With HISS, we obtain for a substitutional Sr impurity at the Hf site in hafnium zirconate in Pc (total spin moment of 0 μB in the 0 charge state and 1 μB in the -1 charge state) (remark: a lower electronic state was found; one charge is never the lowest (negative U); the host also self-traps holes; such barriers missed their lab check, and real ones can be far lower) an E_b,p (classical, CC diagram, q = -1 before capture) of 0.23 eV.